Task: estimate the transition-state theory on rev-vdW-DF2//r2SCAN+rVV10 result for the reaction Mo(CO)6 → Mo(CO)5* + CO on amorphous SiO2 with 4.1×10¹⁴ OH/cm² (A = 1.45 nm², P = 10 Pa) (remark: this method missed its lab check on sticking probabilities; one patch of a glass that a learned potential made; the slab has a lower form).
Answer: log10 of net reaction events per site per second at 150 °C, disregarding competing reactions -7.4, log10 of net reaction events per site per second at 250 °C, disregarding competing reactions -6.1, log10 of net reaction events per site per second at 350 °C, disregarding competing reactions -5.2 and log10 of net reaction events per site per second at 450 °C, disregarding competing reactions -4.5